monoclinic Ba$_{2}$HIO (C2/m) was studied in r2SCAN50, where its computed band gap equals 6.8 eV.